compound	space group	case	experimental value	method	remark	result
beta-InSe	-	two-dimensional crystal, N = 2 layers	-	PBE+D3(BJ)	-	mean distance to the nearest neighbour 2.663 Å; height between the outermost atoms 13.77 Å; mean spacing of the layers 8.386 Å
AlInO3	R3c	(11-20) facet, d_slab = 10.3 Å	-	DFT (LDA)	doubtful: it includes the strain energy of another functional's geometry	surface energy 1.64 J/m²
GeBi2S2Te2	R3m	two-dimensional crystal, N = 2 layers	-	rVV10	-	cleavage energy 0.43 J/m²
diamond-cubic Ge	Fd-3m	Sb substituting for Ge, 1 in 32	-	DFT-PBE	-	density of states within about 0.4 eV of the Fermi level 0.135 states/eV per atom
GeO2	-	(001) film, about 11 Å thick, with Se for the outermost O	-	PBE0@PBE	-	calculated smallest direct gap 3.145 eV
half-Heusler MgPtSb	F-43m	(110) facet, d_slab = 11.2 Å	-	DFT (LDA)	-	work function 4.58 eV
BaPbTi2O6	R3m	-	-	DFT-PBE	-	volume 13.2 Å³ per atom
TiO2-II	-	(100) facet, d_slab = 9.2 Å	TiO2 (anatase, I41/amd): ionisation energy = 7.3 eV (valence band maximum relative to vacuum)	DFT-PBE	-	ionization potential 7.76 eV